{"formula": "GaN (P63mc) with F on 6.25% of the N sites (2.7×10²¹ cm⁻³)", "case": "periodic array of neutral dopants, at the undoped r2SCAN lattice, site symmetry m", "xc": "DFT (r2SCAN)", "remark": "not checked against measurements; another form is close in energy, and other methods may prefer it", "mean nearest-neighbour distance of fluorine [Å]": 2.241, "length of the shortest bond to fluorine [Å]": 1.915, "d_max(F–NN) [Å]": 2.868, "shift of F away from its nominal lattice site [Å]": 1.12, "mean bond distance between the atom to be replaced and its first neighbours in the perfect host crystal [Å]": 1.948, "mean linear strain ε_lin if the fixed-cell constraint were released [%]": 0.427}